ScOCl [Pmmn], at 600 kelvin | r2SCAN+rVV10 | κ_L,a 6.2 W/(m·K)